Simulation summary

hybrid DFT (HSE06) run on ordered Sc0.125Al0.875N (space group Cm), B atom occupying a N lattice site (BN), ordered-alloy cell, site 2a, Al coordination number 4, mean interatomic distance to these Al atoms 1.94 Å finished: distance between B and its nearest neighbor N in the +4 charge state = 1.48 Å, off-center displacement of B (charge state +4) = 1.89 Å, distance between B and its nearest neighbor Al in the +1 charge state = 2.18 Å, off-center displacement of B (charge state +1) = 0.03 Å, distance between B and its nearest neighbor Al in the 0 charge state = 2.11 Å, off-center displacement of B (charge state 0) = 0.04 Å